crystal, space group, system, method, remark, result
h-BN, P63/mmc, interstitial C, r²SCAN+rVV10, this charge state isn't settled, "net atomic charge of C from Bader analysis, defect charge state 0 -0.59 e"
a-InGaZnO4, -, O atom (of those within 4 Å) whose 1s level changes most at an O vacancy holding two H (charge 0), LAK on r²SCAN geometries, such values missed their lab check; a learned potential made the glass; some sites aren't minima in HSE06; some sites include a lasting rearrangement of the glass, site-averaged magnitude of C_Q for ¹⁷O (15 sites) 3.73 MHz; minimum absolute nuclear quadrupole coupling constant C_Q of oxygen-17 among 15 sites 1.50 MHz; highest absolute value of C_Q(¹⁷O) across 15 sites 4.93 MHz; standard deviation (1σ) of the magnitude of the ¹⁷O quadrupolar coupling constant C_Q over 15 sites 1.04 MHz
gas-phase dissociative ionization e⁻ + MoCl4(NEtMe) → MoCl3(NEtMe)⁺ + Cl + 2 e⁻, -, -, ωB97M-V//ωB97X-D3(BJ), not checked against measurements, "Eth (thermochemical, 0 K) 9.80 eV"
dissociative attachment process e + SnH2(SiH3) → H + SnH(SiH3)⁻ in the gas phase, -, -, r²SCAN-D4//ωB97X-D3(BJ), not checked against measurements, "Eth (thermochemical, 0 K) 0.50 eV"
zinc-blende AlAs, "F-43m, No. 216", "O-on-As substitution (O_As), charge -1, O relaxed off the site, no free-carrier scattering, 1e20 defects/cm³, 300 K, relaxation-time approximation", HSE06 (partly with r²SCAN force constants) + T-matrix and Boltzmann transport, the same calculation in r2SCAN missed its lab check on dopants that give free carriers; the defect's scattering is probably a little low, frequency up to which the spectral thermal conductivity integrates to 50% of κ_lat 1.5 THz; mean free path below which phonons carry 50% of the heat 280 nm
aqueous [CoF(OH)(H2O)4]⁺, -, "octahedral, singlet", ωB97M-V/SMD//B3LYP-D4 with no outer waters, -, Co partial atomic charge (IAO) 1.51 e; IAO charge on the F ligand -0.69 e; average IAO charge per water ligand 0.18 e; net charge of the coordinated OH group in the intrinsic atomic orbital basis -0.55 e; IAO partial charge of the most positively charged hydrogen atom 0.447 e
potassium–cadmium neutral-atom pair in isolation, -, "lowest electronic state found, relative to the separate atoms", scalar-relativistic CCSD(T), not checked against measurements, pair potential V(r) at r = 0.7 Å 560.2 eV; pair potential V(r) at r = 0.8 Å 335.8 eV; pair potential V(r) at r = 0.9 Å 211.0 eV; pair potential V(r) at r = 1 Å 138.5 eV; pair potential V(r) at r = 1.1 Å 93.73 eV; pair potential V(r) at r = 1.2 Å 64.58 eV
theta-Al2O3, C2/m, "interstitial H, charge 0, spin 1/2, about Cs symmetry, nucleus: Al with 4 O at 1.76 to 1.82 Å and 1 H at 1.98 Å, 1.98 Å from the atom with the most spin, mean of 2 alike", r²SCAN on HSE06 geometries, this charge is never the stable one, ²⁷Al CQ 4.28 MHz; site spin magnetisation (Voronoi-cell integration) 0.024 electrons
a shorted capacitor of polar (Pca21) ZrO2 (111) between Ti(0001) electrodes, -, "6 cation planes thick, hcp Ti strained to fit the film, single domain, polarization counted from cubic fluorite", PBEsol on r²SCAN+rVV10 geometries, not checked against measurements; the electrode is strained by up to 7.4%; an electrode reconstructed; an interface reacted, out-of-plane internal field E_int in the film (positive if parallel to the polarization) 0.5 MV/cm
wurtzite-structure AlN with 16.7% of its cation sites occupied by Gd, -, "stress-free, one quasi-random Al40Gd8N48 cell, uniform polarization reversal through the layered hexagonal structure", r²SCAN, -, "spontaneous polarisation along c, taken as half the switched charge 121.0 μC cm⁻²"
amorphous SiO2 film surface with an areal OH density of 4.1/nm², -, "tricarbonyl(trimethylenemethane)ruthenium adsorbed, 1.45 nm² cell", optB88-vdW//r²SCAN+rVV10, not checked against measurements; one patch of a glass that a learned potential made; the reference surface relaxed to a lower form; the slab has a lower form, "adsorption energy for molecular (undissociated) adsorption, negative if favourable -1.06 eV"
clean (0001) surface of ruthenium, -, "C atom (in CO; bonded to O, and to 3 Ru of the surface) of reacted RuCpEt(CO)2 (split into C8H10ORu (on Ru) and CO (on Ru)), coverage 0.99 per nm²", r²SCAN ΔSCF on r²SCAN+rVV10 geometries, not checked against measurements; other products may be lower, "core-level C 1s binding-energy shift (relative to C bonded to O and Ru in gaseous RuCpEt(CO)2, after adding the adsorbate-free surface's work function) -2.72 eV; initial-state part of the C 1s shift (relative to C bonded to O and Ru in gaseous RuCpEt(CO)2, after adding the adsorbate-free surface's work function) 0.36 eV; final-state (screening) part of the C 1s shift (relative to C bonded to O and Ru in gaseous RuCpEt(CO)2, after adding the adsorbate-free surface's work function) -3.08 eV"